DFT results

Compound  Symmetry  System  Functional  Remark  ΔE_sub [eV]
InGaSeTe  P-6m2  arsenic substituting for tellurium (AsTe), 1 out of 8  PET-OMat-S (machine-learned potential)  doubtful: it includes the strain energy of another functional's geometry  0.79
AlSb  -  tin substituting for antimony (SnSb), 1 out of 16  PET-OMAD-S (machine-learned potential)  -  1.03
Ti2NbN3  P-3m1  carbon substituting for nitrogen (CN) (next to 6 Ti), 1 out of 12  GGA-PBE  -  1.45
HfSnO4  P-421m  In substituting for Hf, 1 in 4  PET-OMat-S (machine-learned potential)  -  7.64